First-principles data

With rev-vdW-DF2, we obtain for the band of the Si-O stretch of O bonded to Hf and Si (mixed with the Hf-O stretch of O bonded to Hf and Si; one mode per cell) at the reacting site after the step O-H* + HfCl4 → O-HfCl3* + HCl on Si(100)-(2×1), with one OH and one H on each dimer, and every OH on the same side of the row (1.2 nm² cell) (remark: the product may have lower forms) an average length of the stretching bonds of 1.666 Å. Calculations on the band of the Si-O stretch of O bonded to Hf and Si (mixed with the antisymmetric Hf-O stretch of O bonded to Hf and Si; the 3rd highest in wavenumber of 3 such; one mode per cell) at the reacting site after the step O-H* + (O)2HfCl2* → (O)3HfCl* + HCl (earlier: HfCl4 binds at O-H and loses Cl as HCl, then the grafted group loses Cl as HCl to another O-H) on a-SiO2 surface at a coverage of 4.1 OH/nm² (lateral cell size 1.5 nm²) with r2SCAN+rVV10 (remark: one small patch, and a learned potential made the glass; the product may have lower forms) yield an average length of the stretching bonds of 1.626 Å, a Cartesian interatomic force constant along the bond of 23.6 eV/Å² and a contrib. of named motion to band of 70 %.